Task: estimate the r2SCAN+rVV10 result for a Sr-for-K substitution (Sr_K) in Pd2KO3 in R-3m (substituted fraction x = 1/8).
Answer: total spin magnetic moment of the cell 1 μ_B and highest spin magnetic moment among all atomic sites 0.194 μ_B

Q: What does DFT-LDA give for AlGa2Sb3 in I-4m2 (with -1% equibiaxial strain applied parallel to (001))?
A: The calculated max. energy gap near E_F is 0.387 eV and the calculated electronic gap between occupied and empty levels is 0.387 eV.

Task: estimate the GGA-PBEsol result for a 2D slab of TlAuI4 in P2_1/c (2 monolayers).
Answer: ionisation energy 5.80 eV

Q: What does GGA-PBEsol give for Bi substituting for Te in a sheet of Sc2Se2Te (1 in 7)?
A: The a-axis length is 3.920 Å, the thickness excluding van der Waals radii is 6.574 Å, the average bond length at the dopant site (6 nearest neighbors) is 3.025 Å and the change in the in-plane area per atom is -0.899 %.

Task: estimate the PBE+D3(BJ) result for a 2D slab of SbVS4 in P2/m (1L) (remark: doubtful).
Answer: electronic density of states near the Fermi level (within about 0.2 eV) 0.355 states/eV per atom

Q: What does GGA-PBE give for PdPtSi in I-4m2 (with +3% equibiaxial strain applied parallel to (001))?
A: The electronic density of states near the Fermi level (within about 0.4 eV) is 0.359 states/eV per atom.

Task: estimate the SevenNet-0 (machine-learned potential) result for Y2OTe2 in P-6m2.
Answer: volume per atom 27.9 Å³ per atom

Task: estimate the GGA-PBEsol result for a slab cut parallel to the (100) plane of MoO2 (thickness t ≈ 9 Å).
Answer: a-axis length 3.163 Å, unit cell dimension b 4.620 Å, average nearest-neighbor distance 1.939 Å and thickness excluding van der Waals radii 8.871 Å

Q: What does GGA-PBEsol give for a slab cut parallel to the (11-20) plane of Sb (thickness t ≈ 11 Å)?
A: The work function Φ is 4.42 eV.

Task: estimate the GGA-PBEsol result for ordered Sr0.25Ca0.75 in Pm-3m.
Answer: electronic density of states near the Fermi level (within about 0.4 eV) 1.215 states/eV per atom

Q: What does GGA-PBEsol give for Ti3O2(10-11) surface in R-3c (4.2 Å thin film)?
A: The E_surf is 1.89 J/m².

Q: What does SevenNet-l3i5+D3(BJ) (machine-learned potential) give for a neutral Ge self-interstitial (Ge_i) in PtTiGe in I-4m2 (biaxial ε_∥ = +0.8%, (001) plane in the ordered lattice's basis, cell size 24 atoms, μ_i at pure-element values)?
A: The defect formation enthalpy ΔH_f is 1.34 eV.

Q: What does GGA-PBE give for a Mn-for-Ir substitution (Mn_Ir) in Co3Ir in P-6m2 (25% Mn substitution)?
A: The electronic density of states near the Fermi level (within about 0.4 eV) is 1.211 states/eV per atom, the degree of spin polarisation around E_F is -8.58 %, the total spin magnetic moment of the cell is 20.47 μ_B and the highest spin magnetic moment among all atomic sites is 2.213 μ_B.

Q: What does PET-MAD-S 1.6+D3(BJ) (machine-learned potential) give for Cd2HgSeTe2 in Imm2?
A: The formation energy from the elements is -0.46 eV per atom.

Q: What does Tersoff (force field) give for C3Si(11-20) surface in R3m (7.1 Å thin film)?
A: The E_surf is 0.88 J/m².

Task: estimate the MACE-MPA-0 (machine-learned potential) result for Co3Pt2Cu3 in P4mm.
Answer: B_0 170 GPa

Task: estimate the rVV10 result for a neutral interstitial Cu atom (Cu_i) in WSeTe in P6_3mc (cell size N_atoms = 24).
Answer: maximum displacement of a host atom from its unrelaxed position 0.138 Å

Task: estimate the GGA-PBE result for TiVSi4 in Pm.
Answer: a-axis length 3.483 Å, unit cell dimension b 3.570 Å, c-axis length 6.848 Å, volumetric mass density 4.258 g cm⁻³, average nearest-neighbor distance 2.484 Å and mean bond length at the Ti site for 10-fold coordination 2.647 Å

Q: What does MACE-MPA-0+D3(BJ) (machine-learned potential) give for a 2D slab of ordered In0.5Ga0.5Se0.5Te0.5 in P3m1 (2 monolayers)?
A: The cleaving energy is 0.25 J/m².

Task: estimate the GGA-PBEsol result for TiSc2SiO7(010) surface in Cm (8.7 Å thin film).
Answer: electron affinity χ 2.54 eV

Q: What does PBE+D3 give for Mg2CdHg2S5 in I-4m2?
A: The B_0 is 59 GPa.

Q: What does r2SCAN+D3(BJ)-ATM give for ordered Hg0.6Zn0.4Se0.4Te0.6(11-20) surface in R3m (8.9 Å thin film) (remark: doubtful: it includes the strain energy of another functional's geometry)?
A: The E_surf is 0.23 J/m².

Q: What does GGA-PBEsol give for a Co-for-Pd substitution (Co_Pd) in PdF4 in I4_1md (substituted fraction x = 1/6)?
A: The a-axis length is 6.486 Å, the c-axis length is 5.946 Å, the average bond length at the dopant site (6 nearest neighbors) is 1.818 Å and the relative change in mean atomic volume is -2.457 %.

Task: estimate the rVV10 result for a 2D slab of ordered W0.5Mo0.5Te2 in Pmmn (2 monolayers).
Answer: electron affinity χ 3.93 eV